Simulation summary

ordered Hf₀.₅Zr₀.₅STe, Sb on the Te site in a sheet, 12.5% Sb by r²SCAN → electron work function 5.39 eV
rhombohedral Sn₄Pt₃ (space group R-3m, No. 166) by GGA-PBEsol → elastic stiffness coefficient c33 231.6 GPa, elastic stiffness coefficient c44 38.88 GPa, Poisson's ratio (Voigt–Reuss–Hill average) 0.360
tetragonal NiSrSi (space group P4/nmm, No. 129), neutral Sr vacancy, 24-atom cell by GGA-PBEsol → density of electronic states g(E) within roughly 0.4 eV on either side of the Fermi level 0.723 states/eV per atom
TaS2 (space group R-3m) by HSE → density of electronic states g(E) within roughly 0.4 eV on either side of the Fermi level 0.377 states/eV per atom